First-principles data

According to r2SCAN+rVV10, C10H8Cl2N2S2Sn [No. 15] has a C46 of -4.0 GPa.

At the r2SCAN+rVV10 level, C19H14NP [P-1] shows a ΔE(VB1–VB2) of 0.02 eV.

At the r2SCAN+rVV10 level, HgLiO [No. 12] shows a CBM effective mass of 0.50 m_0.

At the r2SCAN+rVV10 level, Rb2GeP2 [Ibam] shows a size of the Ge NMR quadrupolar coupling CQ of 7.04 MHz, a highest-frequency Ge NQR line of 1.14 MHz, an EFG Vzz (P) of -8.72 ×10²¹ V/m² and a quadrupole asymmetry parameter for phosphorus of 0.86.

At the r²SCAN level, Pt2Rh3V4 [No. 12] shows a mean atomic volume of 13.9 Å³ per atom.

At the r2SCAN + SOC level, MnGeF6 [No. 148] shows a magnetic anisotropy constant K of 0.014 MJ/m³ and an E_MAE of 0.0088 meV per magnetic atom.

According to r²SCAN, Ga3InMg4 [No. 123] has a mean Bader atomic volume of magnesium of 6.9 Å³, a mean Bader atomic volume of indium of 36.0 Å³ and a mean Bader atomic volume of gallium of 31.7 Å³.

At the r2SCAN+rVV10 level, BaNa4Sb2 [No. 166] shows an EFG Vzz (Ba) of 1.18 ×10²¹ V/m², a quadrupole asymmetry parameter for barium of 0.00, a size of the Ba NMR quadrupolar coupling CQ of 6.74 MHz, a highest-frequency Ba NQR line of 3.37 MHz, an EFG Vzz (Sb) of 2.54 ×10²¹ V/m² and a quadrupole asymmetry parameter for antimony of 0.00.